{"compound": "CH2CHCHCO* dissociation into CH2CHCH* and CO* on Ir(211)", "method": "rev-vdW-DF2", "remark": "the saddle is mainly another motion than the bond's breaking", "breaking C–C bond length in the transition state [Å]": 1.53, "imaginary frequency of the transition state (magnitude, rigid slab) [cm⁻¹]": 32, "net atomic Bader charges summed over the adsorbate in the transition state [e]": -0.28, "ZPE difference between transition state and initial state [eV]": -0.01}